Al$_3$Sc$_2$W in P4/mmm was studied in r2SCAN, where its heat of formation equals -0.23 eV atom⁻¹. Cl$_6$GdLa$_{17}$O$_{24}$ in P1 was studied in r2SCAN, where its heat of formation equals -3.57 eV atom⁻¹. Li3PO4 in P-43m was studied in r2SCAN, where its heat of formation equals -2.54 eV atom⁻¹. Measurements on Li3PO4 (phase not stated) find a formation enthalpy of -2095.8 kJ/mol (298.15 K). H$_5$Mo$_2$N$_8$O$_2$Re$_3$ in Cm was studied in r²SCAN+rVV10, where its heat of formation equals -0.65 eV atom⁻¹. Br$_6$Na$_3$Sc in P2$_1$/c was studied in r²SCAN+rVV10, where its heat of formation equals -1.85 eV atom⁻¹. Within r²SCAN+rVV10, ZnAlPSe in R3m is found to have a heat of formation of -0.77 eV atom⁻¹. Within optB86b-vdW, BSF in P-3m1 is found to have a heat of formation of -1.52 eV atom⁻¹. BeSe$_3$Zn$_2$ in Cc was studied in r2SCAN, where its heat of formation equals -0.87 eV atom⁻¹. Within r2SCAN, CdO$_6$PbTe in P321 is found to have a heat of formation of -1.16 eV atom⁻¹. Within HSE06, Mg$_5$O$_{15}$Ta$_4$ in P3c1 is found to have a heat of formation of -2.92 eV atom⁻¹. Within r²SCAN+rVV10, Cl$_2$DyLaO$_2$ in P4/nmm is found to have a heat of formation of -3.55 eV atom⁻¹. Sb$_4$Sn$_3$Sr in Pnma was studied in r²SCAN+rVV10, where its heat of formation equals -0.34 eV atom⁻¹. cubic perovskite O$_3$SrTa was studied in r²SCAN+rVV10, where its heat of formation equals -3.18 eV atom⁻¹. Within r²SCAN+rVV10, Mg2Ga4O2S5Cl2 in P-3m1 is found to have a heat of formation of -1.47 eV atom⁻¹. HfO$_6$Zr$_2$ in Pbca was studied in r2SCAN, where its heat of formation equals -3.75 eV atom⁻¹. YSe2 in P4/nmm was studied in r2SCAN, where its heat of formation equals -1.79 eV atom⁻¹.